r²SCAN run on ZrTa3Ru4 (Pmmm) finished: mean atomic volume = 16.1 Å³ per atom
r²SCAN run on Co4Pt (Imma) finished: formation energy per atom = -0.04 eV per atom
r²SCAN run on CaPt2B (P6222) finished: nearest-neighbour bond length d(Pt–B) = 2.10 Å, nearest-neighbour bond length d(Ca–Pt) = 3.01 Å
r²SCAN run on Y4Ru3Zn (P4/mmm) finished: Re(ε) at 633 nm = -2.3, imaginary part of the dielectric function at 633 nm = 17